Computed values

phosphorus substituted for aluminum at the coincidence-site-lattice (CSL) interface of Al3Sc(111) and Ru(0001), A = 0.87 nm² per solute, coincidence lattice of 3:13 surface meshes, azimuthal rotation 16.1°, Ru strained by 2.7% and 2.7%
functional: RPBE
remark: the same calculation in r2SCAN missed its lab check; an idealized interface, with no sites tried inside the Ru; the conductor would break within itself first
Rice-Wang change in work of separation per solute atom, solute on the Ru fracture surface (negative if embrittling): -0.65 eV

surface Zr vacancy on Si/Zr-terminated ZrSi(111) (CrB structure), bulk-truncated surface, most stable termination
functional: RPBE
remark: not checked against measurements
E_f^eff at 300 °C (relative to stoichiometric bulk): 1.13 eV

2H-MoS2, Al-for-Mo substitution
functional: DD-RSH-CAM
remark: a lower state may be missing; this method missed its lab check
lower end of the stable charge-state range: -2 e

cubic BN, W in an interstitial position, lowest-energy structure on the migration pathway
functional: PBEsol
remark: a rival form or path lies close; not checked against measurements
relaxation volume at charge +2, Fermi level at the top of the valence band: 25.2 Å³
relaxation volume at charge +2, Fermi level at the bottom of the conduction band: 26.1 Å³

layered hexagonal (held flat) Al0.75Sc0.25N with In on 12.5% of the cation sites, stress-free, one quasi-random Al30Sc12In6N48 cell
functional: r2SCAN+rVV10
average effective coordination number of Al: 4.4
mean bond distance of Al to its bonded neighbours: 1.974 Å
average effective coordination number of In: 4.8
mean bond distance of In to its bonded neighbours: 2.170 Å
average effective coordination number of Sc: 4.8
mean bond distance of Sc to its bonded neighbours: 2.118 Å

clean GaP(110), reaction PH3(g) → PH2* + H* (dissociative adsorption; PH2 goes to the Ga atom and H to the P atom) at two bonded surface atoms (bare Ga and bare P), 1.25 nm² cell
functional: RPBE//r2SCAN+rVV10
remark: r2SCAN+rVV10 missed its lab check on barriers
activation energy from the adsorbed state: 1.21 eV
transition state energy ETS referenced to the non-interacting reactants: 0.97 eV
reverse barrier: 1.23 eV

the reaction AlHF* → AlF* + H* on Mo(110)
functional: optB88-vdW//rev-vdW-DF2
remark: the same calculation in rev-vdW-DF2 missed its lab check
barrier height from the adsorbed reactant to the transition state: 0.05 eV

N(CH3)3 adsorbed on Rh(111) precovered with 9.9 AlCl per nm², 1.01 nm² cell
functional: RPBE//rev-vdW-DF2
remark: the same calculation in rev-vdW-DF2 missed its lab check on clean surfaces; it binds differently on the clean surface
weakening of adsorption relative to the clean surface (positive if weaker): 0.27 eV

gaseous Sn(NMe2), name: (dimethylamido)tin
functional: ωB97X-D3(BJ)
ZPE: 2.228 eV

amorphous indium gallium zinc oxide with an atomic ratio of In:Ga:Zn = 1:3:6, O atom (neighbours Ga at 1.82 Å (which has 4 O), Ga at 1.88 Å (3 O), Zn at 1.94 Å (4 O); 2.79 Å from the defect) at an O vacancy holding one H (charge +1; as H on metal; the missing O was bonded to 2 Ga and 2 Zn; nearest metals Ga at 1.8 Å, Ga at 2.3 Å, Zn at 2.3 Å, Zn at 2.5 Å and Zn at 3.2 Å)
functional: r2SCAN ΔSCF
remark: not checked against measurements; a learned potential made the glass; without the cell's charged background, about 0.2 eV higher per unit of positive charge
O 1s XPS binding energy shift vs. the mean over O atoms in the defect-free film: 0.47 eV

the first transition state in the aqueous cleavage of the Si-N bond of Si(NH2)2F-NHSiH3 (a cluster model of silicon nitride) by H2PO4⁻, 3 further explicit waters, etchant at 1 mol/L, associative path; at this point: Si-O forms and H transfer
functional: ωB97M-V/SMD//B3LYP-D4
WBI of the Si–N bond to the leaving group: 0.81
IAO partial charge of the central Si: 1.83 e
IAO charge on the leaving N: -1.18 e
Wiberg bond index (WBI) for the incipient Si–O bond: 0.19

gaseous CCl3Br⁻, doublet, anion of: bromotrichloromethane
functional: ωB97X-D3(BJ)
ZPE: 0.203 eV
harmonic frequency of the softest vibrational mode: 77 cm⁻¹
maximum harmonic vibrational wavenumber: 831 cm⁻¹

the reaction Ru(CH3C(O)CC(CH3)O)* → Ru* + CH3C(O)CC(CH3)O* on Al-terminated RuAl(100)
functional: r2SCAN+rVV10//rev-vdW-DF2
remark: this method puts whole depositions too far uphill
reaction energy for separately adsorbed reactants and products: -0.30 eV

amorphous SiO2 with 4.1 OH per nm², carrying the product of O-H* + MoO2Br2 → O-MoO2Br* + HBr, reaction MoO2Br* + H2 → MoHO2* + HBr, 1.45 nm² cell
functional: r2SCAN+rVV10
remark: one patch of a glass that a learned potential made; the reference surface relaxed to a lower form; the slab has a lower form
final-state (FS) bond length of the new Mo–H bond: 1.72 Å

MoCl4 adsorbed on Si-terminated Mo5Si3(110)
functional: rev-vdW-DF2
remark: a bond is so stretched that an adsorbate may be little more than its pieces; some starts fell apart, so it may be short-lived
smallest bond length between Mo of the adsorbate and Si of the surface: 2.47 Å
shortest molybdenum-molybdenum bond from adsorbate to surface: 3.07 Å
smallest bond length between Cl of the adsorbate and Si of the surface: 2.20 Å
smallest bond length between Cl of the adsorbate and Mo of the surface: 2.43 Å
longest Mo-Cl bond length in the adsorbate: 2.61 Å

bare tetragonal W2N(001), of the β-Mo2N type, reaction aniline → C6H6N* + H* (by C-H scission, on the surface's metal atoms), A = 1.46 nm², P = 10 Pa
functional: transition-state theory on optB88-vdW//r2SCAN+rVV10
remark: r2SCAN+rVV10 missed its lab check on sticking probabilities; assumes that the H is carried off; its electronic state is in doubt; the slab has a lower form
log10 of the net turnover frequency in s⁻¹ at 150 °C, neglecting competing reactions: 4.4
log10 of the net turnover frequency in s⁻¹ at 250 °C, neglecting competing reactions: 4.4
log10 of the net turnover frequency in s⁻¹ at 350 °C, neglecting competing reactions: 4.3
log10 of the net turnover frequency in s⁻¹ at 450 °C, neglecting competing reactions: 4.3